Simulation summary

At the r2SCAN+U+rVV10 level, monoclinic Be<sub>2</sub>MnF<sub>6</sub> (space group C2/c) shows a ρ of 2.96 g cm⁻³ and an E<sub>hull</sub> (compound itself excluded from the hull) of 67 meV atom⁻¹.

At the r2SCAN level, VSiO3 (space group R-3) shows a ΔE<sub>f</sub> of -2.63 eV atom⁻¹.